DFT results

MgGa4O7 (space group C2/c), external pressure of 1.5 GPa | DD-r2SCANH | calculated smallest valence-to-conduction band gap at the same k-point 6.263 eV
PbZn3S4 (space group P-43m) | DD-r2SCANH | calculated smallest valence-to-conduction band gap at the same k-point 2.892 eV
SrH2CaO2BrCl (space group Cm), lattice parameters set to SrH2PbO2BrCl values | HSE06 hybrid DFT | calculated smallest valence-to-conduction band gap at the same k-point 5.742 eV
Cs2MgI2Cl2 (space group I4/mmm) | HISS | calculated smallest valence-to-conduction band gap at the same k-point 5.058 eV
BaMgO2 (space group P4/nmm) | SCAN0 | calculated smallest valence-to-conduction band gap at the same k-point 5.351 eV
3C-SiC (space group F-43m), (111)-plane biaxial strain: +1% | HSE06 hybrid DFT | calculated smallest valence-to-conduction band gap at the same k-point 5.679 eV [lab value: unstrained SiC (3C, F-43m): smallest direct gap 6.0 eV (298 K)]
BeHgZn2S4 (space group R3m) | B3LYP | calculated smallest valence-to-conduction band gap at the same k-point 2.200 eV
Ga4SnAs2Se (space group I-42m) | HSE06 hybrid DFT | calculated smallest valence-to-conduction band gap at the same k-point 0.822 eV | m_h* (harmonic average over directions) 0.167 m₀
Pb6ZnS2Se5 (space group R3m) | PBE0 | calculated smallest valence-to-conduction band gap at the same k-point 2.480 eV
B7N5P2 (space group I-4m2), external pressure of 5 GPa | CAM-B3LYP (remark: doubtful: the k-mesh, or the interpolation on it, may be too coarse) | calculated smallest valence-to-conduction band gap at the same k-point 7.380 eV
PbBiO2F (space group P21/m) | r2SCANh | calculated smallest valence-to-conduction band gap at the same k-point 3.485 eV
CsLiTiF6 (space group P312) | HSE06 hybrid DFT | calculated smallest valence-to-conduction band gap at the same k-point 7.031 eV
ScZnInO4 (space group Imma) | DD-PBE0 | calculated smallest valence-to-conduction band gap at the same k-point 4.801 eV
PbGe2Te3 (space group Cm) | HSE06 hybrid DFT | calculated smallest valence-to-conduction band gap at the same k-point 1.239 eV
Cd2Zn3SSe4 (space group R3m), -4.5% (11-20) biaxial strain, out-of-plane dimension fixed | HSE06 hybrid DFT | calculated smallest valence-to-conduction band gap at the same k-point 2.031 eV | strain energy 46.80 meV/atom | average in-plane stress (tensile positive) -7.334 GPa
MgIn2SeS3 (space group P1), +2.4% uniaxial strain along [100] | HSE06 hybrid DFT | calculated smallest valence-to-conduction band gap at the same k-point 2.740 eV